ZnCdHg10Te12 (P1) was studied in HSE06@PBE, where its calculated bandgap equals 0.8 eV.
Within DFT-PBEsol, a substitutional gallium impurity at the silicon site (Ga_Si) in wurtzite Si0.5Ge0.5 (x_Ga = 12.5%) is found to have a unit cell dimension a of 3.916 angstrom, a length of lattice vector c of 6.497 angstrom, a mean distance between the dopant and its 4 nearest neighbours of 2.432 angstrom and a ΔV_atom/V_atom of 0.853 %.
Within DFT (LDA), the (110) surface of half-Heusler LuPtBi (F-43m) (11.5 Å film) is found to have an electronic DOS in a window of about ±0.2 eV centered on the Fermi energy of 0.200 states/eV per atom.
a HfGeO4(100) slab (Cmmm) (film thickness 12.9 Å) was studied in HSE06@PBE, where its conduction band minimum below the vacuum level equals 6.2 eV.
an ordered PbS0.8Se0.2(11-20) slab (R-3m) (film thickness 8.4 Å) was studied in DFT-PBE, where its conduction band minimum below the vacuum level equals 3.3 eV.
Within LAK, ZrMoN2 (P-6m2) (remark: doubtful: it includes the strain energy of another functional's geometry) is found to have an E_form of -0.9 eV atom⁻¹.
a V2WTi(110) slab (Fm-3m) (film thickness 8.7 Å) was studied in SevenNet-0 (machine-learned potential), where its surface energy equals 2.5 J/m2.
Within SevenNet-0 (machine-learned potential), a neutral tungsten-on-titanium antisite (W_Ti) in WTiC2 (R-3m) (28-atom supercell, referenced to the pure elements) (remark: doubtful) is found to have a defect formation energy of 1.9 eV.
Within PET-MAD-S 1.6 (machine-learned potential), TiNbGe4 (F222) is found to have an E_form of -0.4 eV atom⁻¹.
Within RPBE, a neutral nitrogen vacancy (V_N) (2-fold site) in Na2LiN3O6 (Cm) (supercell of 24 atoms) is found to have a calculated maximum bandgap in the neighbourhood of the Fermi energy of 0.804 eV and a calculated gap between the highest occupied and lowest unoccupied levels of 0.468 eV.
A substitutional aluminum impurity at the boron site (Al_B) in a sheet of BN (1 in every 16 substituted) was studied in DFT (LDA), where its calculated maximum bandgap in the neighbourhood of the Fermi energy equals 3.834 eV and its calculated gap between the highest occupied and lowest unoccupied levels equals 3.834 eV.
Within DFT-PBEsol, a LaTaO4(010) slab (P2/c) (film thickness 17.0 Å) is found to have a calculated bandgap of 3.8 eV.